First-principles data

Crystal & Symmetry & Case & Functional & Remark & Result \\
\hline
Mn$_2$Ni & Pnma & - & DFT-PBEsol & doubtful & length of lattice vector a 4.971 Å; cell parameter along the b axis 3.473 Å; c 7.489 Å \\
AuInSc & P$\bar{6}$2m & - & optB88-vdW & - & near-Fermi-level density of states (DOS, window half-width ≈ 0.4 eV) 0.442 states/eV per atom \\
H$_2$INa & P2$_1$/m & ultrathin sheet, 3L & r2SCAN+D3(BJ) & doubtful: the cell may not be fully relaxed & CBM depth below vacuum 0.88 eV \\
NiPd$_2$Sn$_4$ (11$\bar{2}$0) surface & R$\bar{3}$m & 10.5 Å thick & DFT-PBEsol & - & work function Φ 4.54 eV \\